- V4Ru4Ni5 (space group I4/m), (100) surface, 13.8 Å film: r2SCAN density of states within about 0.2 eV of the Fermi energy 0.878 states/eV per atom